Computed values

When tetragonal Sc$_2$O$_2$ClBr (space group P4mm, No. 99) is calculated with PBEsol (remark: without LO-TO splitting), the highest Γ-point phonon frequency is 608 1/cm.